Computed values

transition-state theory on r2SCAN+rVV10 gives the reaction O-H* + Hf(OtBu)4 → O-Hf(OtBu)3* + tBuOH (Hf(OtBu)4 = tetrakis(tert-butoxo)hafnium) at a full inhibitor layer of trimethoxy(propyl)silane (bound by Si(nPr)(OMe)3 + H* → SiC5H13O2* + CH4O; 2.8 per nm²), less one molecule per cell, on amorphous SiO2 surface bearing 4.1 OH groups per nm² (1.45 nm² surface unit cell, gas-phase pressure of 10 Pa) (remark: not checked against measurements; crowded by its periodic images; one patch of a glass that a learned potential made; the slab has a lower form; with estimated vibrations) an Arrhenius activation energy for reaction from the adsorbed state (250 °C) of 1.46 eV, a lg(A/s⁻¹) for the forward reaction of the adsorbed reactant, T = 250 °C of 8.1 and a log10 k_fwd (k_fwd in s⁻¹, adsorbed reactant) at 250 °C of -6.0.
rev-vdW-DF2 gives SiI3N(CH3)2(ads) → N(CH3)2(ads) + SiI3(ads) on C49-TiSi2(021) (Si termination, a < c < b) (remark: not checked against measurements; the surface itself rearranges; an adsorbate has partly split) a reaction energy with each species adsorbed separately of -1.14 eV.
r²SCAN gives a Ga atom (bonded to 4 O; 2.60 Å from the defect) at an O vacancy (charge 0; the missing O was bonded to 1 In, 1 Ga and 1 Zn; nearest metals Zn at 2.2 Å, In at 2.2 Å, Ga at 2.6 Å, Zn at 3.2 Å and Zn at 3.3 Å) in underdense amorphous InGaZnO4 of density 5.53 g/cm³ (remark: not checked against measurements; a learned potential made the glass; it may ionize in a larger cell; with the core hole its sign may differ) a Ga 1s XPS binding energy shift (initial-state approximation) referenced to the mean of all Ga sites in the defect-free film of 0.39 eV and a Ga 1s binding energy shift in the initial-state approximation, relative to the same atom without the defect of 0.35 eV.
r²SCAN gives Ta on Rh's site at the coherent twin boundary on (111) in Rh (Fm-3m) a net atomic charge of Ta from Bader analysis, site nearest the fault plane of 1.61 e, a shortest interatomic distance from Ta at the site adjacent to the fault plane (closest site) of 2.683 Å, a Bader charge on Ta in the bulk-like region far from the fault of 1.62 e, a nearest-neighbor distance of Ta far from the fault of 2.681 Å and a defect relaxation volume away from the fault, in the bulk-like region of 3.5 Å³.
DD-RSH-CAM predicts that substitutional rhenium in c-Si has a 0–0 transition energy for electron capture starting from charge state 0 of 0.66 eV.
RPBE predicts that a single hydrogen atom on the (100) face of nickel (remark: the same calculation in r2SCAN+rVV10 missed its lab check on barriers) has a surface migration energy by the hopping mechanism, easiest direction of 0.069 eV.
transition-state theory on HSE06-D3(BJ)//r2SCAN+rVV10 gives the reaction O-[C5H13O2Si]* + HfCp2Me2 → O-Hf(C5H5)2Me* + [C5H13O2Si]Me* (HfCp2Me2 = bis(cyclopentadienyl)dimethylhafnium) at a full inhibitor layer of trimethoxy(propyl)silane (bound by Si(nPr)(OMe)3 + H* → SiC5H13O2* + CH4O; 2.5 per nm²), less one molecule per cell, on amorphous HfO2 surface bearing 6.7 OH groups per nm² (1.19 nm² surface unit cell, gas-phase pressure of 10 Pa) (remark: not checked against measurements; an unconfirmed saddle; one patch of a glass that a learned potential made; the product can fall back, so it assumes a further step that takes 1 s; with estimated vibrations) a log₁₀ of the net reaction rate per surface site (s⁻¹) at 150 °C, side reactions ignored of -17.6, a log₁₀ of the net reaction rate per surface site (s⁻¹) at 250 °C, side reactions ignored of -14.7 and a log₁₀ of the net reaction rate per surface site (s⁻¹) at 350 °C, side reactions ignored of -13.3.
r²SCAN predicts that interstitial Cl in MoSi2 (I4/mmm) has a relaxation volume in a 225-site supercell of 26.1 Å³, a minimum interatomic distance between the defect atom and Mo of 2.18 Å and a Bader charge on the Cl point-defect atom of -1.18 e.
LDA gives rutile TiO2 with 2 La for Ti and 1 O vacancy in 12 formula units (lowest arrangement found, stress-free, space group P1, the ideal rutile cell's axes a ≤ b, single domain at 0 K and fixed strain) (remark: the same calculation in r2SCAN+rVV10 missed its lab check; the rutile cell is probably only metastable; the rutile cell is partly reconstructed; the rutile cell can't hold a distortion that may lower it; the cell is polar, so this may be a frozen ferroelectric's response; undoped rutile TiO2 comes out much too soft) a b-axis relative permittivity between −1 and +1 MV/cm of 58.8, a polarization change ΔP along b under a field of 1 MV/cm applied in the stiffer sense of 5.09 μC/cm², a b-axis energy storage density (ESD) at 1 MV/cm in the stiffer sense of 2.53 J/cm³, a field-induced polarization at 1 MV/cm along b in the softer sense of 5.14 μC/cm² and a volumetric capacitive energy density at 1 MV cm⁻¹ along b, for the field sign giving the larger induced polarization of 2.55 J/cm³.
r2SCAN on PBEsol geometries predicts that amorphous Cu65O35 (melt-quenched) (remark: a learned potential made the glass) has a rough fraction of the site-projected N(E_F) on Cu sites of 79 % and a rough fraction of the site-projected N(E_F) on O sites of 21 %.
HISS predicts that interstitial H near the pseudomorphic Al0.25Ga0.75N/GaN(0001) interface (2.7 Å into the GaN from interface 1, the Ga face, (0001), of GaN against Al0.25Ga0.75N, bonded to 1 Ga + 1 N at charge +1, bonded to 3 Ga at charge -1) (remark: one site in one model; a metastable level in HSE06; the same calculation in HSE06 missed its lab check) has a thermodynamic charge-state transition energy (0/-1) from the valence band top of GaN of 2.42 eV.
r2SCAN on HSE06 geometries gives gallium-site nickel in monoclinic Ga2O3 (charge 0, spin 1/2, on the Ga site with 6 O at a mean 2.00 Å, about C1 symmetry, nucleus: O with 3 Ga at 1.85 to 2.03 Å and 1 Ni at 2.12 Å, 2.12 Å from the atom with the most spin) (remark: in a test radical the isotropic part was over 25% off the all-electron value) a ¹⁷O hyperfine coupling (A_xx + A_yy + A_zz)/3 of -53.3 MHz and a ¹⁷O dipolar hyperfine coupling T (A∥ = a_iso + 2T) of -14.0 MHz.
HSE06 gives P21/c ZrO2 with 3.12% of the cations replaced by Be, charge-balanced by O vacancies at 1.56% site concentration (fully relaxed, single Zr31BeO63 SQS) a mean strain-clamped static permittivity, electronic plus ionic of 19.0, a lowest principal static dielectric constant at constant strain of 16.1, an intermediate principal component of the static permittivity tensor (clamped) of 19.9 and a highest principal static k value at fixed strain of 20.9.
ωB97M(2)//PBE0-D3(BJ) gives the gas-phase reaction VO(OiPr)3 → V(OiPr)3 + O (remark: not checked against measurements; the functionals disagree widely) a bond dissociation enthalpy (BDE) at 298 K of 670.0 kJ/mol.
ωB97M-V//ωB97X-D3(BJ) gives the dissociative attachment of a free electron to AsHF (gas phase, products AsH⁻ and F) (remark: not checked against measurements) a thermodynamic threshold (T = 0 K) of 3.19 eV.
HSE06 (partly with r2SCAN force constants) + T-matrix and Boltzmann transport predicts that molybdenum in an interstitial position in cubic C (Fd-3m) (charge state q = 0) (remark: the same calculation in r2SCAN missed its lab check; from a small supercell, whose images affect the defect strongly) has a lattice heat conductivity for 1 × 10¹⁷ defects per cubic centimetre at 300 K of 2570 W/(m·K), a lattice thermal conductivity at 300 K for a defect concentration of 1 × 10¹⁸ cm⁻³ of 2310 W/(m·K), a k_L (300 K, defect conc. 1e19 cm⁻³) of 1420 W/(m·K) and a lattice thermal conductivity at 300 K for a defect concentration of 1 × 10²⁰ cm⁻³ of 444 W/(m·K).